As2Be (space group C2/c), -0.8% biaxial strain in the (001) plane / TPSSh / calculated smallest direct gap 1.013 eV